{"formula": "Co1 Ge1 O4 Pb1", "sg": "#173", "xc": "r²SCAN+U", "remark": "the magnetic order is undecided", "site magnetic moment (max.) [μB]": 2.50, "saturation magnetic polarisation Js [T]": 0.00, "energy of the lowest non-ferromagnetic order relative to the ferromagnetic state [meV per magnetic atom]": -1}
{"formula": "brannerite-type manganese metavanadate", "xc": "r²SCAN+U", "remark": "the magnetic order is undecided", "site magnetic moment (max.) [μB]": 4.10, "saturation magnetic polarisation Js [T]": 0.57, "energy of the lowest non-ferromagnetic order relative to the ferromagnetic state [meV per magnetic atom]": 0.0}
{"formula": "Pr6YGa", "sg": "P4/mmm", "xc": "r2SCAN", "remark": "4f moments left out", "site magnetic moment (max.) [μB]": 0.16, "saturation magnetic polarisation Js [T]": 0.00, "magnitude of the spin polarization at the Fermi level [%]": 0.00, "energy of the lowest non-ferromagnetic order relative to the ferromagnetic state [meV per magnetic atom]": -37}
{"formula": "sodium iron arsenide NaFe₂As₂", "sg": "#139", "xc": "r2SCAN", "site magnetic moment (max.) [μB]": 2.88, "saturation magnetic polarisation Js [T]": 0.00, "magnitude of the spin polarization at the Fermi level [%]": 0.00, "energy of the lowest non-ferromagnetic order relative to the ferromagnetic state [meV per magnetic atom]": -212}
{"formula": "zinc iron oxide ZnFeO₂", "sg": "#131", "xc": "r²SCAN+U", "site magnetic moment (max.) [μB]": 3.47, "saturation magnetic polarisation Js [T]": 0.00, "energy of the lowest non-ferromagnetic order relative to the ferromagnetic state [meV per magnetic atom]": -30}
{"formula": "ordered W₀.₅Mo₀.₅O₂", "sg": "#65", "xc": "r²SCAN+U", "site magnetic moment (max.) [μB]": 1.74, "saturation magnetic polarisation Js [T]": 0.66, "energy of the lowest non-ferromagnetic order relative to the ferromagnetic state [meV per magnetic atom]": 18}
{"formula": "FeO2", "sg": "C2/m", "xc": "r²SCAN+U", "site magnetic moment (max.) [μB]": 3.91, "saturation magnetic polarisation Js [T]": 0.00, "energy of the lowest non-ferromagnetic order relative to the ferromagnetic state [meV per magnetic atom]": -136}
{"formula": "V4N3", "sg": "I4/mmm", "xc": "r2SCAN", "site magnetic moment (max.) [μB]": 0.80, "saturation magnetic polarisation Js [T]": 0.00, "magnitude of the spin polarization at the Fermi level [%]": 0.00}
{"formula": "KCoMn2O6", "sg": "P-31m", "xc": "r²SCAN+U", "remark": "the magnetic order is undecided", "site magnetic moment (max.) [μB]": 2.66, "saturation magnetic polarisation Js [T]": 0.52, "energy of the lowest non-ferromagnetic order relative to the ferromagnetic state [meV per magnetic atom]": 0.0}
{"formula": "barium chromium osmium oxide Ba₂CrOsO₆", "sg": "#225", "xc": "r2SCAN", "site magnetic moment (max.) [μB]": 2.28, "saturation magnetic polarisation Js [T]": 0.00, "energy of the lowest non-ferromagnetic order relative to the ferromagnetic state [meV per magnetic atom]": -282}
{"formula": "intermetallic Fe₂Pd", "sg": "#129", "xc": "r2SCAN", "remark": "the magnetic order is undecided", "site magnetic moment (max.) [μB]": 3.16, "saturation magnetic polarisation Js [T]": 0.00, "magnitude of the spin polarization at the Fermi level [%]": 0.00, "energy of the lowest non-ferromagnetic order relative to the ferromagnetic state [meV per magnetic atom]": -2}
{"formula": "GaMo2O6", "sg": "Pc", "xc": "r²SCAN+U", "site magnetic moment (max.) [μB]": 1.07, "saturation magnetic polarisation Js [T]": 0.00}